Formula, Symmetry, Case, Method, Calculated min. direct gap [eV]
(112̄0)-oriented CaGeSeO₆ surface, P312, 9.8 Å film, HSE, 4.171
(100)-oriented In₂TeS₄ surface, I4/m, 3.6 Å film, HISS+SOC, 0.663
AcZnAsO, P4/nmm, -, HSE, 1.202
SrAl2TiO6, C2/c, -, GGA-PBEsol, 4.070